DFT results

Pt$_{4}$AgZnIn$_{2}$ [#123] / PET-OMat-S (machine-learned potential) / elastic constant C44: 54.72 GPa
ZrGa$_{8}$ [#139] / PBE / formation energy: -0.1 eV/atom